Computed values

| Formula | Space group | System | Functional | Result |
|---|---|---|---|---|
| Ta6Mo2FeBe3 | P-3m1 | (11-20) surface | r²SCAN | work function φ 4.58 eV |
| F2MoO7W2 | C2/m, no. 12 | - | PBEsol | bulk modulus 190 GPa |
| Ga3Al7Se15 (gallium aluminum selenide) | Cc, no. 9 | - | Meep, on r2SCAN with the gap of HSE06 | WGP ER (λ = 193 nm) 31.1 dB; transmittance of the wire-grid polariser at a wavelength of 193 nm 25 % |
| PrNdTe2 (praseodymium neodymium telluride) | P63mc, no. 186 | - | r2SCAN+rVV10 | ratio of the second-largest to the largest principal plasma energy 1; solar absorption efficiency of a flat surface 48 %; localised surface plasmon Q factor (−ε1/ε2) for 800 nm light 0.71; optical reflectance for 800 nm light 63 %; polarization-dependent reflectance difference (800 nm) 10 points |
| Ti-Ta-Re compound TiTaRe2 | P4/mmm, no. 123 | - | r²SCAN | theoretical density 15.99 g/cm^3; energy relative to competing phases 9 meV per atom; cohesive energy per atom 7.43 eV atom⁻¹; N(EF) 0.45 per eV per atom |
| Zn2SbI | I-42d | - | r²SCAN | bulk modulus 32 GPa |
| Rb4Au3Cl | Im-3m | - | r²SCAN | calculated energy band gap 1.58 eV |
| Co-Be compound CoBe4 | I4/m, no. 87 | spin-orbit: if heavy | r²SCAN | lowest principal value of ρe-ph at 300 K from r2SCAN with any correction for spin-orbit interaction 23.79 μΩ-cm; ρ_max/ρ_min over directions (r2SCAN, SOC-corrected where applicable) 1.08; phonon contribution to the resistivity at 77 K from Ziman's formula with the r2SCAN functional and any spin-orbit coupling (SOC) correction 2.06 μΩ-cm; (1/ρ)(dρ/dT) of the phonon-limited resistivity at 300 K in r2SCAN with any SOC correction 0.450 % per K; electron transport relaxation time τtr at 300 K (Drude model, r2SCAN, incl. any SOC correction) 10.1 fs; r2SCAN plasma energy including any spin-orbit correction 4.47 eV |
| Tl-In-Pb compound TlIn8Pb2 | I4/mmm, no. 139 | - | r²SCAN | N(EF) 0.46 per eV per atom |
| MgPTe3 | R-3 | - | r²SCAN | theoretical density 4.62 g/cm^3; energy relative to competing phases 35 meV per atom; cohesive energy per atom 2.77 eV atom⁻¹ |
| Bi4Ga4In6O21Sc2 (13-2) | Cm, no. 8 | - | r²SCAN | surface energy 0.93 J/m^2 |
| Ag2STeTl2 (100) | P21/m, no. 11 | - | r²SCAN | surface energy 0.18 J/m^2 |
| bcc bismuth | - | without spin polarization | r2SCAN+rVV10 | formation energy per atom 0.19 eV atom⁻¹ |
| Ca6GeS12Sn2Sr3 | P3m1, no. 156 | - | r2SCAN+rVV10 | shear modulus 30 GPa; modulus of elasticity in tension 77 GPa |
| KAuAl2Te4 (potassium gold aluminum telluride) | I41/acd, no. 142 | - | r²SCAN | V/N 34.4 Å^3/atom |
| Li2CaB3 (lithium calcium boride) | Cmcm, no. 63 | - | r²SCAN | spectral bandwidth of optical hyperbolicity 2.85 eV; chroma √(a*² + b*²) 2; lightness L* 71; redness (a*) -2; b* -1; minimum ħω_p over polarizations 2.10 eV |